Compound & Space group & System & Method & Remark & Result \\
\hline
elementary step cyclo[C(CC)CCH(O)CCHCH]* → cyclo[CCCH(O)CCHCH]* + C2* over Mo(111) & - & - & rev-vdW-DF2 & the saddle has no imaginary mode on a rigid slab; the barrier may be too low, as DFT didn't follow the whole path & transition-state C–C bond length for the bond being broken 2.25 Å; net QTAIM charge on the adsorbate in the transition state -3.54 e; ZPE correction to the forward barrier -0.07 eV \\
hydroxylated m-ZrO$_{2}$($\bar{1}$11) at a bridging OH coverage of 4.5 nm⁻² & - & surface Zr atom (bonded to 6 O, and to O of the adsorbate; 1.2 Å below the adsorbate-free surface's top heavy atom) beside reacted EtCOOH (split into C3H5O2 (on Zr) and H (on O)), θ = 0.75 nm⁻² & PBEsol ΔSCF on r²SCAN+rVV10 geometries & its lab check passed, but had no case like this; other products may be lower; less sure for a transition metal in a compound & XPS chemical shift of Zr 3d5/2 from the substrate component 0.30 eV \\
aqueous-phase Sn–O bond scission by HF + H$_{3}$O⁺ in the SnO$_{2}$ model cluster Sn(OH)$_{3}$-OSn(OH)$_{3}$ & - & pathway with the new ligand coordinating to the metal first, 3 additional explicit waters, preformed etchant complex at 1 mol/L & PBE0-D3(BJ)/SMD//B3LYP-D4 & this method missed its lab check; the change with temperature is unreliable; the metal has fewer neighbors than in many solids, so may react far more easily than its film; the metal may hold too few waters; ωB97M-V's barriers on metals are below measured ones; forms with a further bridge, which can be much lower, were left out & log10 of the pseudo-first-order Eyring rate constant per bond in s⁻¹ at 80 °C and 1 mol/L preassociated etchant 6.7 \\
CH$_{3}$-terminated amorphous SiO$_{2}$ (4.1 Si-CH$_{3}$ nm⁻²) & - & Al atom (bonded to O and 2 C, and to O of the surface) of intact adsorbed AlMe2(OiPr), θ = 0.69 nm⁻² & HSE06 ΔSCF on r²SCAN+rVV10 geometries & its lab check passed, but had no case like this; one small patch, and a learned potential made the glass; its calibration, in a metal, may not carry over & aluminum 2p3/2 ionisation energy referred to the adsorbate-free surface's vacuum level after calibration against a single measured line 78.48 eV \\
InGaZnO$_{4}$ (indium gallium zinc oxide) & P2/m, No. 10 & ($\mathrm{Hf_{In}}$–$\mathrm{V_{In}}$) defect complex, Ga and Zn ordered in rows, charge -1, spin 1/2, on the In site with 6 O at a mean 2.19 Å and the In site with 6 O at a mean 2.19 Å, about C1 symmetry, nucleus: In with 6 O at 2.09 to 2.27 Å, 2.23 Å from the atom with the most spin & HSE06 hybrid DFT & the isotropic part lacks core polarization & A(¹¹⁵In) principal value (smallest in magnitude) -72.5 MHz; principal ¹¹⁵In hyperfine coupling constant of intermediate magnitude -73.5 MHz; largest-magnitude principal value of the ¹¹⁵In hyperfine tensor -79.4 MHz \\
bare AlN(10-10) & - & surface N atom (bonded to 3 Al, and to C of the adsorbate; 0.3 Å below the adsorbate-free surface's top heavy atom) beside intact adsorbed CO2, coverage 1.08 per nm² & r²SCAN ΔSCF on r²SCAN+rVV10 geometries & its lab check passed, but had no case like this & nitrogen 1s ionisation energy referred to the adsorbate-free surface's vacuum level after calibration against a single measured line 402.60 eV; XPS chemical shift of N 1s from the substrate component 1.49 eV; initial-state N 1s chemical shift referenced to the substrate signal 0.75 eV; final-state component of the N 1s CLS (referenced to the substrate line) 0.74 eV \\
Si-doped β-Ga$_{2}$O$_{3}$ (C2/m, 4.17% of Ga sites substituted, 1.6×10²¹ cm⁻³) & - & periodic array of neutral dopants, site beside 4 O, at the undoped r2SCAN lattice, a competing form, moved to the site beside 6 O, site symmetry m & r2SCAN meta-GGA & not checked against measurements & energy relative to the preferred form with site symmetry m 0.78 eV; mean bond distance between the silicon atom and its first neighbours 1.832 Å; shortest nearest-neighbour bond length at the silicon atom 1.782 Å; d$_{max}$(Si–NN) 1.889 Å; displacement of the Si atom from its ideal lattice site 0.04 Å \\
first transition state in the aqueous cleavage of the Si-O bond of Si(OH)3-OH by HF with H3PO4 & - & 3 further explicit waters, etchant at 1 mol/L, its parts already together, associative path; at this point: Si-F forms and H transfer & ωB97M-V/SMD//B3LYP-D4 & - & Wiberg bond order (WBO) of the silicon–oxygen bond to the leaving group 0.74; IAO-derived charge of the silicon center 1.92 e; intrinsic atomic orbital (IAO) charge of the departing oxygen -0.91 e; Si-F WBO (bond being formed) 0.21 \\
the reaction AlClI* → AlCl* + I* on Al/Co-terminated CoAl(110) & - & - & harmonic transition-state theory on rev-vdW-DF2 & this method missed its lab check on barriers & log10 k$_{b}$ (s⁻¹ per site, unit coverages) at 300 °C 9.5 \\
diamond cubic elemental silicon & - & $\mathrm{Mo_{i}}$, charge +1, spin 1/2, about C3v symmetry, nucleus: Mo with 10 Si at 2.43 to 2.80 Å, part of the defect and with the most spin & PBEsol on HSE06 geometries & not checked against measurements; sensitive to the k-mesh & eQV_zz/h for ⁹⁵Mo -0.45 MHz \\
nickeline (nickel monoarsenide) & - & - & TASK & not checked against measurements; the lattice has imaginary phonons at 295 K in one or more functionals & ρ₀λ product along a (constant mean free path approximation) 9.01 ×10⁻¹⁶ Ω m²; ρ₀λ product along c (constant mean free path approximation) 7.82 ×10⁻¹⁶ Ω m²; (ρ₀λ)_avg, average over transport directions, constant mean free path 8.57 ×10⁻¹⁶ Ω m² \\
CuS2 & Pnnm & (111) top surface, current in that plane and perpendicular to [10-1], single crystal with fully diffuse surfaces & r²SCAN + a Boltzmann size-effect model & not checked against measurements; its bulk resistivity comes from a calculation that missed its lab check & square-wire resistivity at 295 K and 5 nm linewidth 52.9 micro-ohm cm; square-wire resistivity at 295 K and 10 nm linewidth 38.6 micro-ohm cm; square-wire resistivity at 295 K and 20 nm linewidth 31.6 micro-ohm cm \\
gas-phase dissociative electron attachment e⁻ + ZnCpEt → ZnCp + C2H5⁻ & - & - & ωB97M-V//ωB97X-D3(BJ) & not checked against measurements & thermodynamic energy threshold E$_{thr}$ at 0 K 3.07 eV \\
the reaction cyclo[CH(O)CHCHCHCHCH]* + O* → cyclo[CCHCH(O)CHCHCH]* + OH* on Ru(0001) & - & - & rev-vdW-DF2 & this method missed its lab check & E$_{a}$ relative to separately adsorbed reactants 1.78 eV \\
amorphous Ga$_{2}$O$_{3}$ & - & O atom (bonded to 3 Ga; 3.48 Å from the defect) at an O vacancy holding two H (charge 0; as two H on metals; the missing O was bonded to 3 Ga; nearest metals Ga at 1.8 Å, Ga at 1.8 Å, Ga at 2.5 Å, Ga at 3.1 Å and Ga at 3.5 Å) & r2SCAN meta-GGA & such values missed their lab check; a learned potential made the glass & C_Q (e²qQ/h) of ¹⁷O 6.04 MHz; quadrupolar asymmetry parameter η$_{Q}$ 0.43 \\
oxygen vacancy near the a-SiO$_{2}$/a-InGaZnO$_{4}$ interface & - & at a depth of 6.3 Å in amorphous InGaZnO$_{4}$ from interface 2 & r2SCAN meta-GGA & one site in one model; shallow levels aren't counted; a lower structure may be missing & q for E$_{VBM}$ ≤ E$_{F}$ ≤ E$_{CBM}$ in a-InGaZnO$_{4}$ 2 e \\